crystal & symmetry & system & functional & remark & result & expt. \\
\hline
RuIr3O8 & Cmmm & - & PBEsol & - & calculated band gap 0.00 eV & - \\
A15 Cr3Si & - & - & r2SCAN & - & density of states within about 0.4 eV of the Fermi level 0.654 states/eV per atom & - \\
cubic BaSnO3 & Pm-3m & neutral tin-site vacancy (VSn), 40-atom cell, chemical potentials of the pure elements & PBE & - & formation energy 9.62 eV & - \\
FeSi-type RhGe & - & tin-for-germanium substitution (SnGe), 1 of 16 replaced & PBEsol & - & density of states within about 0.4 eV of the Fermi level 0.327 states/eV per atom & - \\
Li2AgCd & F-43m & (110) surface, 9.1 Å film & SevenNet-0 (machine-learned potential) & - & surface energy 0.57 J/m² & - \\
baddeleyite-type TiO2 (001) & P2_1/c & d_slab = 5.0 Å & PBE & - & surface energy 0.51 J/m² & TiO2 (rutile, P42/mnm): mean surface energy = 2.2 J/m² (anhydrous surface) \\
HfZrNiP & P21/m & (010) surface, 5.4 Å film & PET-OMat-S (machine-learned potential) & - & surface energy 1.98 J/m² & - \\
AuSn2 (100) & Pbca & d_slab = 3.5 Å & PBE & - & work function 4.37 eV & - \\
rock-salt ScN (001) & - & d_slab = 11.3 Å & PBE & doubtful: the gap is so narrow that the bands may be crossed or inverted & calculated band gap 0.05 eV & bulk ScN (Fm-3m): band gap = 0.9 eV \\
WSSe & P-3m1 & free-standing 2D crystal, thickness of 3 layers & rSCAN & doubtful & ionization energy 5.43 eV & - \\
WNbSi4 & I41/amd & (001) surface, 8.0 Å film & PBE & - & work function 4.29 eV & - \\
CoNiSi2 (010) & Pmc2_1 & d_slab = 11.5 Å & LDA & doubtful: it includes the strain energy of another functional's geometry & surface energy 3.66 J/m² & - \\
Hf4Ni4Si3Ge & P-43m & - & PBEsol & - & calculated widest gap near the Fermi level 0.696 eV; calculated gap between filled and empty levels 0.696 eV & - \\
Ta2NbIr & Fm-3m & neutral tantalum-site vacancy (VTa), 32-atom cell, chemical potentials of the pure elements & rev-vdW-DF2 & doubtful: it includes the strain energy of another functional's geometry & formation energy 3.37 eV & - \\
Al2PAs & Cm & - & r2SCAN & - & volume 21.6 Å³ per atom & - \\
CoCu2 (111) & Fm-3m & d_slab = 12.8 Å & PBEsol & doubtful: it includes the strain energy of another functional's geometry & surface energy -1.71 J/m² & - \\